[r²SCAN] LaMgCuGa (F-43m): electronic DOS at the Fermi energy = 0.41 per eV per atom